Simulation summary

formula; symmetry; theory; result
RbInIBr; P4/mmm, no. 123; r2SCAN+rVV10; "V_zz(Br) -7.36 ×10²¹ V/m²; Br quadrupolar asymmetry parameter η_Q 0.00; magnitude of the Br quadrupole coupling constant 54.9 MHz; highest-frequency Br NQR line 27.5 MHz"
Pt2ZnGa; P4/mmm, no. 123; DFT-r2SCAN; "V_zz(Zn) -3.53 ×10²¹ V/m²; Zn quadrupolar asymmetry parameter η_Q 0.00; magnitude of the Zn quadrupole coupling constant 10.4 MHz; highest-frequency Zn NQR line 3.12 MHz; V_zz(Ga) -2.75 ×10²¹ V/m²; Ga quadrupolar asymmetry parameter η_Q 0.00"
SrPuGe; P4/nmm, no. 129; DFT-r2SCAN; "V_zz(Sr) 2.36 ×10²¹ V/m²; Sr quadrupolar asymmetry parameter η_Q 0.00; magnitude of the Sr quadrupole coupling constant 17.4 MHz; highest-frequency Sr NQR line 2.90 MHz; V_zz(Ge) 0.32 ×10²¹ V/m²; Ge quadrupolar asymmetry parameter η_Q 0.00"
brownmillerite Ca2MnGaO5; Pnma, no. 62; r2SCAN+U; "V_zz(Ca) 2.54 ×10²¹ V/m²; Ca quadrupolar asymmetry parameter η_Q 0.55; magnitude of the Ca quadrupole coupling constant 2.51 MHz; highest-frequency Ca NQR line 0.520 MHz; V_zz(Mn) 1.39 ×10²¹ V/m²; Mn quadrupolar asymmetry parameter η_Q 0.42"
La3Pd2Zn4; C2/m; DFT-r2SCAN; "V_zz(Pd) 11.8 ×10²¹ V/m²; Pd quadrupolar asymmetry parameter η_Q 0.42; magnitude of the Pd quadrupole coupling constant 188 MHz; highest-frequency Pd NQR line 54.6 MHz"
ZrTi2InB; P4/mmm, no. 123; DFT-r2SCAN; "V_zz(Zr) -21.4 ×10²¹ V/m²; Zr quadrupolar asymmetry parameter η_Q 0.01; magnitude of the Zr quadrupole coupling constant 91.0 MHz; highest-frequency Zr NQR line 27.3 MHz; V_zz(Ti) -12.7 ×10²¹ V/m²; Ti quadrupolar asymmetry parameter η_Q 0.05"
BaCePt2As2; P-3m1, no. 164; DFT-r2SCAN; "V_zz(Ba) -7.04 ×10²¹ V/m²; Ba quadrupolar asymmetry parameter η_Q 0.00; magnitude of the Ba quadrupole coupling constant 40.2 MHz; highest-frequency Ba NQR line 20.1 MHz; V_zz(As) -14.4 ×10²¹ V/m²; As quadrupolar asymmetry parameter η_Q 0.00"
K2NaGeF8; P-1, no. 2; DFT-r2SCAN; "V_zz(K) -2.27 ×10²¹ V/m²; K quadrupolar asymmetry parameter η_Q 0.73; magnitude of the K quadrupole coupling constant 3.30 MHz; highest-frequency K NQR line 1.79 MHz; V_zz(Na) 1.47 ×10²¹ V/m²; Na quadrupolar asymmetry parameter η_Q 0.74"